Calculated properties

At the optB88-vdW level, Cd at the Al position (site 2 of 4) in Al4HfZr2C6 (R3m, No. 160) (1 in every 16 substituted) (remark: doubtful: it includes the strain energy of another functional's geometry) shows a substitutional energy of 3.65 eV.

According to rev-vdW-DF2, O at the Se position in Sb2S2Se (R3m, No. 160) (1 in every 7 substituted) has a substitutional energy of -1.07 eV.

At the r2SCAN level, Ta at the vanadium position (next to 4 Co, 6 Ga and 4 V) in V3Co2Ga2 (R-3m, No. 166) (1 in every 12 substituted) (remark: doubtful) shows a substitutional energy of 0.83 eV.

According to PBEsol+D3(BJ), Ga substituting for Se (site 1 of 2) in SeS2 (P1) (1 in 12) (remark: doubtful: it includes the strain energy of another functional's geometry) has a substitutional energy of 0.20 eV.

According to r2SCAN, Si at the Bi position in Ba2In2Bi2P (C2/m, No. 12) (1 in every 8 substituted) (remark: doubtful) has a substitutional energy of 1.27 eV.

According to PET-OMAD-S (machine-learned potential), Hf at the Ag position in Ti2Ag (I4/mmm, No. 139) (1 in every 9 substituted) has a substitutional energy of 0.80 eV.

At the PET-OMat-S+D3(BJ) (machine-learned potential) level, Pb at the Sr position in SrGd2O4 (Fd-3m, No. 227) (1 in every 4 substituted) shows a substitutional energy of 3.81 eV.

According to r2SCAN+D3(BJ), Cu substituting for V in tetragonal LaVO4 (I41/amd) (1 in 6) has a substitutional energy of 11.63 eV.

According to r2SCAN, Sb at the Si position in Sc4SiTe3 (I4/mmm, No. 139) (1 in every 4 substituted) has a substitutional energy of -0.89 eV.

At the PBEsol level, Hg at the In position (site 2 of 3) in Pt3In2 (P6_3/mmc, No. 194) (1 in every 16 substituted) (remark: doubtful) shows a substitutional energy of 1.15 eV.

According to r2SCAN, Bi at the Nb position in Nb4O5 (P4_2/nmc, No. 137) (1 in every 16 substituted) has a substitutional energy of 5.03 eV.

According to SG4, As at the P position in Ni8In2P (P4/mmm, No. 123) (1 in every 4 substituted) (remark: doubtful: it includes the strain energy of another functional's geometry) has a substitutional energy of 1.20 eV.

At the PET-OMAD-S (machine-learned potential) level, Sn substituting for Tl (site 1 of 2) in RbTlBr3 (R-3) (1 in 6) shows a substitutional energy of -0.86 eV.

At the PET-OMAD-S (machine-learned potential) level, Bi at the Se position in Mg2Zn2SeTe3 (Pm, No. 6) (1 in every 4 substituted) shows a substitutional energy of 2.01 eV.

At the HSE06 level, Os at the Ru position in YRu4P2 (P4_2/mnm, No. 136) (1 in every 16 substituted) shows a substitutional energy of 0.49 eV.

At the PBEsol level, Hf at the Ti position (7-fold site) in Ti5Te4 (I4/m, No. 87) (1 in every 15 substituted) shows a substitutional energy of 0.21 eV.

According to HSE06+D3(BJ), Se substituting for Cl (2-fold site) in TaOCl2Br (C2/m) (1 in 12) has a substitutional energy of 2.46 eV.

At the TM level, Ru at the Fe position in Fe2Si3 (P-3m1, No. 164) (1 in every 18 substituted) (remark: doubtful: it includes the strain energy of another functional's geometry) shows a substitutional energy of 0.30 eV.

At the PBEsol level, S at the N position in KDP-type H6AsNO4 (1 in every 4 substituted) (remark: doubtful: the cell's symmetry or starting geometry may have kept it from a lower structure) shows a substitutional energy of 3.82 eV.

According to WC, Ti at the Rh position (12-fold site) in Rh2Al5 (P6_3/mmc, No. 194) (1 in every 8 substituted) (remark: doubtful: it includes the strain energy of another functional's geometry) has a substitutional energy of 2.68 eV.

According to PBEsol, Co at the Ni position in Y2NiN2 (I4/mmm, No. 139) (1 in every 5 substituted) has a substitutional energy of 0.47 eV.

According to r2SCAN, Pb substituting for Nb in fergusonite LaNbO4 (C2/c) (1 in 4) (remark: doubtful: it includes the strain energy of another functional's geometry) has a substitutional energy of 9.61 eV.

According to SevenNet-l3i5 (machine-learned potential), vanadium at the Al position (next to 9 Al and 3 Mn) in rhombohedral Mn5Al8 (1 in every 16 substituted) has a substitutional energy of -1.06 eV.

According to PET-OMat-S (machine-learned potential), Al at the Ga position in PuGa3 (P6_3/mmc, No. 194) (1 in every 18 substituted) (remark: not the ground state) has a substitutional energy of 0.10 eV.

At the BEEF-vdW level, Hf at the Ti position in Ti2Mo (I4/mmm, No. 139) (1 in every 18 substituted) shows a substitutional energy of 0.13 eV.

According to MS-PBEl, Ti at the Zr position (12-fold site) in Zr3Ni4Si4 (Immm, No. 71) (1 in every 9 substituted) (remark: doubtful: it includes the strain energy of another functional's geometry) has a substitutional energy of 0.42 eV.

According to PET-OMat-S (machine-learned potential), Fe at the Cu position in Ti5CuSb2 (C2/c, No. 15) (1 in every 4 substituted) has a substitutional energy of -0.38 eV.

At the r2SCAN level, Hg substituting for Ag (site 1 of 3) in CsAg3F6 (P1) (1 in 9) (remark: doubtful: the cells may be in different spin or electronic states, so their differences needn't come from the stated change) shows a substitutional energy of -0.71 eV.

At the HSE06 level, Hf substituting for Sc (site 2 of 2) in Sc4ZnC2Bi (P-6m2) (1 in 16) (remark: doubtful: it includes the strain energy of another functional's geometry) shows a substitutional energy of -0.14 eV.

At the MACE-MPA-0+D3(BJ) (machine-learned potential) level, Te at the Br position in HfCl2Br2 (P2/c, No. 13) (1 in every 12 substituted) shows a substitutional energy of 2.64 eV.

According to r2SCAN, Al at the Si position in Mn3Co4Si (I4/mmm, No. 139) (1 in every 4 substituted) has a substitutional energy of 0.52 eV.

At the HSE06+D3(BJ) level, Sb at the Te position in 1T-SiTe2 (1 in every 36 substituted) (remark: doubtful) shows a substitutional energy of 0.79 eV.